At the DFT-r2SCAN level, a (010)-oriented surface of V₃GaN in Cmcm, No. 63 (outermost layer Ga, subsurface 2 V) shows a surface energy of 2.33 J/m².